According to r2SCAN+rVV10, triclinic K2Au2SnS4 [P-1] has a heat of formation of -0.78 eV atom⁻¹.
At the hybrid DFT (HSE06) level, Cs3Cu3As2 [R-3m] shows a V/N of 31.2 Å³/atom.
According to r2SCAN0, rhombohedral Cs3LuBr6 [R-3] has a V/N of 44.0 Å³/atom.
At the DFT (r2SCAN) level, orthorhombic Cs2KOsO6 [Fmm2] (remark: the magnetic order is undecided) shows a net magnetic moment μ of 0.10 μ_B/atom.
At the r2SCAN+D4 level, BPH2F6 [P21/m] shows a net magnetic moment μ of 0.00 μ_B/atom.
According to DFT-PBEsol, monoclinic K2Cu2Cd(CN)6 [C2/m] has a net magnetic moment μ of 0.00 μ_B/atom.
At the r2SCAN+D4 level, rhombohedral PSCl3 [R3m] shows a V/N of 29.5 Å³/atom.
According to HSE06+D3, hexagonal Li4NbSe2Cl3 [P-6m2] has a heat of formation of -1.75 eV atom⁻¹.